Calculations on the Hᵢ⁰ defect in UCo₂Si₂ [Fmmm] (30-atom simulation cell, with respect to the elemental phases) with r2SCAN (remark: doubtful) yield a formation energy of 0.1 eV. With MACE-MPA-0 (machine-learned potential), we obtain for the Va_S⁰ defect (site 1 of 2) in Y₈C₃NS₄ [R-3m] (32-atom simulation cell, with respect to the elemental phases) a formation energy of 4.3 eV. With r2SCAN, we obtain for the In_Al⁰ defect (site 4 of 4) in In₂Al₂N₃Sb [Pm] (32-atom simulation cell, with respect to the elemental phases) a formation energy of 2.4 eV. Calculations on a neutral Ar interstitial in YZrZn [Cmcm] (36-atom cell, from the pure elements) with PBEsol yield a formation energy of 4.7 eV. Calculations on the Va_In⁰ defect (site 5 of 6) in ordered Sc₀.₁₂₅In₀.₇₅Ga₀.₁₂₅N [Pm] (32-atom simulation cell, with respect to the elemental phases) with HSE06 yield a formation energy of 6.4 eV. Calculations on a neutral O interstitial in CrS2 [R3m] (48-atom cell, S-rich) with rVV10 yield a formation energy of -0.5 eV. With HSE06, we obtain for a neutral Bi-on-Ga antisite in ZnGaBi [F-43m] (24-atom cell, from the pure elements) (remark: doubtful: it includes the strain energy of another functional's geometry) a formation energy of 0.8 eV. Calculations on a neutral In-on-As antisite (next to 2 B) in InB5P3As3 [Cm] (36-atom cell, from the pure elements) with HSE06 (remark: doubtful: it includes the strain energy of another functional's geometry) yield a formation energy of 0.9 eV. Calculations on a neutral Te-on-As antisite (site 1 of 2) in Sc6Sb2As3Te [C2/m] (36-atom cell, from the pure elements) with vdW-DF2 (remark: doubtful: it includes the strain energy of another functional's geometry) yield a formation energy of 1.1 eV. With r2SCAN+SOC, we obtain for the Nᵢ⁰ defect in Ta₄Nb₂C₃ [P31m] (27-atom simulation cell, with respect to the elemental phases) (remark: doubtful: it includes the strain energy of another functional's geometry) a formation energy of -1.7 eV. Calculations on the Va_Fe⁰ defect (site 1 of 2) in ZnFePO₅ [P-1] (32-atom simulation cell, with respect to the elemental phases) with PBEsol yield a formation energy of 2.6 eV. With HSE06, we obtain for the Zn_Te⁰ defect in BeZn₂Se₂Te [P3m1] (24-atom simulation cell, with respect to the elemental phases) (remark: doubtful: it includes the strain energy of another functional's geometry) a formation energy of 4.6 eV. With PBEsol, we obtain for the Va_O⁰ defect in Cd₂OS [P3m1] (36-atom simulation cell, with respect to the elemental phases) a formation energy of 2.5 eV. Calculations on a neutral Ti vacancy (site 2 of 5) in Ti5Mo3N4 [Pmm2] (24-atom cell, from the pure elements) with r2SCAN yield a formation energy of 3.4 eV. Calculations on the Va_Ta⁰ defect in TaTi₂Si₃ [P2/m] (36-atom simulation cell, with respect to the elemental phases) with HSE06 (remark: doubtful: it includes the strain energy of another functional's geometry) yield a formation energy of 1.9 eV. With HSE06, we obtain for the Mg_Y⁰ defect in Mg₉LaY₂ [C2/m] (36-atom simulation cell, with respect to the elemental phases) (remark: doubtful: it includes the strain energy of another functional's geometry) a formation energy of 0.4 eV. Calculations on the Cᵢ⁰ defect in TiTe [P4/nmm] (32-atom supercell, Ti-rich conditions) with rVV10 yield a formation energy of 1.5 eV. Calculations on the Oᵢ⁰ defect in CaSb₂F₁₂ [C2] (45-atom simulation cell, with respect to the elemental phases) with rVV10 yield a formation energy of 2.2 eV. With HSE06, we obtain for the Ba_Mg⁰ defect in Ba₂Mg₃Al [R-3m] (24-atom simulation cell, with respect to the elemental phases) (remark: doubtful: it includes the strain energy of another functional's geometry) a formation energy of 0.8 eV. With PBEsol, we obtain for the Rh_Ni⁰ defect (next to 4 Nb, 2 Ni and 6 Rh) in Nb₂Rh₃Ni₃ [Pmmm] (32-atom simulation cell, with respect to the elemental phases) a formation energy of -0.1 eV. With r2SCAN, we obtain for the Va_Na⁰ defect in CsNaTlBi [R3m] (32-atom simulation cell, with respect to the elemental phases) a formation energy of 1.2 eV. With r2SCAN+SOC, we obtain for the Va_Ru⁰ defect (next to 6 Al, 2 Nb and 6 Ru) in NbRu₅NiAl₅ [I-4m2] (24-atom simulation cell, with respect to the elemental phases) (remark: doubtful: it includes the strain energy of another functional's geometry) a formation energy of 1.9 eV. Calculations on the P_Al⁰ defect (site 1 of 6) in Al₃NP₂ [P3m1] (48-atom simulation cell, with respect to the elemental phases) with TM (remark: doubtful: it includes the strain energy of another functional's geometry) yield a formation energy of 2.2 eV. With rVV10, we obtain for the Va_Pt⁰ defect (site 2 of 4) in HfPt₄Se₉Te [P3m1] (45-atom simulation cell, with respect to the elemental phases) a formation energy of 2.6 eV.